First-principles data

Within SevenNet-l3i5 (machine-learned potential), NdNi4Si in Cmmm is found to have a formation energy of -0.57 eV/atom. tetragonal LiCdPS4 in No. 82 was studied in TASK, where its effective mass of electrons equals 1.62 m_0. tetragonal Nb5MoPt4 in No. 123 was studied in SevenNet-l3i5 (machine-learned potential) (remark: without LO-TO splitting), where its highest phonon wavenumber at q = 0 (without LO–TO splitting) equals 206 cm^-1. hexagonal TiZnAl in No. 194 (under uniaxial strain of +2% in the [1-100] direction, other dimensions fixed) was studied in DFT (LDA) (remark: doubtful), where its DOS near EF (about ±0.2 eV) equals 0.511 states/eV per atom. Within DFT-PBEsol, trigonal RbFeO6I in No. 149 (at 20 gigapascals) (remark: doubtful: it relaxed to a cell whose proportions differ from the given one's by over 8%) is found to have a volume per atom of 12.1 Å³ per atom. Within DFT (LDA), trigonal Nb2Ru in No. 164 (remark: doubtful: it includes the strain energy of another functional's geometry) is found to have a formation energy of -0.20 eV/atom. monoclinic C3H5N3O4 in No. 9 (at 6 gigapascals) was studied in mBJ, where its calculated smallest valence-to-conduction band gap at the same k-point equals 3.973 eV. monoclinic In5Ga3P4As4 in No. 8 was studied in DFT-r2SCAN, where its volume per atom equals 24.9 Å³ per atom. Within HISS, trigonal Ta3CrAl2C2 in No. 156 (+3% biaxial (0001) strain at constant perpendicular cell length) is found to have a DOS near EF (about ±0.2 eV) of 0.241 states/eV per atom, an energy relative to the unstrained structure of 28.91 meV/atom and a mean biaxial stress (tension positive) of 10.34 GPa. tetragonal BaVO2H in No. 123 (with the lattice vectors of SrVO2H) was studied in PBEsol+DMFT, where its largest long-lived d-shell local moment in the paramagnetic state equals 1.828 Bohr magnetons, its instantaneous d-shell moment (maximum over sites) equals 2.197 Bohr magnetons and its effective mass enhancement equals 5.841. cubic Cs3PoF in No. 221 was studied in PET-MAD-S 1.6 (machine-learned potential), where its volume per atom equals 40.2 Å³ per atom. Within DFT-r2SCAN, orthorhombic Ge2Si11C in No. 44 is found to have a volume per atom of 18.8 Å³ per atom. HfS3 in P21/m was studied in GLLB-SC, where its directionally averaged hole effective mass (harmonic mean) equals 0.968 m_0. Within DFT-PBEsol, orthorhombic Ca2MgCo2 in No. 71 is found to have a formation energy of 0.18 eV/atom. Within DFT-PBEsol, Ba7Y3O2 in Cmmm is found to have a volume per atom of 35.3 Å³ per atom. tetragonal AgSc4AlSe8 in No. 111 (+2.4% uniaxial deformation along [100]) was studied in DFT (LDA) (remark: doubtful), where its effective mass of electrons equals 1.70 m_0.